Computed values

Formula & System & Functional & Remark & ⁶⁷Zn quadrupolar coupling constant C_Q [MHz] \\
\hline
low-density amorphous InGaZnO4 (5.53 g/cm³) & Zn atom (bonded to 4 O at 1.84 to 2.12 Å), defect-free, quenched sample 3 & r2SCAN with semicore states & such values missed their lab check; a learned potential made the glass & -30.9 \\